DFT results

4H-SiC (P6$_{3}$mc), copper interstitial, 4H phase, defects with charge +1, ignoring phonon scattering by free carriers, mean over crystal directions
functional: PBEsol (partly with r²SCAN force constants) + T-matrix and Boltzmann transport
remark: the same calculation in r2SCAN missed its lab check on dopants that give free carriers; the defect's scattering is probably a little low; from a small supercell, whose images affect the defect strongly
lattice thermal conductivity at 300 K (1e17 defects/cm³): 422 W/(m K)
lattice thermal conductivity at 300 K (1e18 defects/cm³): 397 W/(m K)
lattice thermal conductivity at 300 K (1e19 defects/cm³): 311 W/(m K)
lattice thermal conductivity at 300 K (1e20 defects/cm³): 173 W/(m K)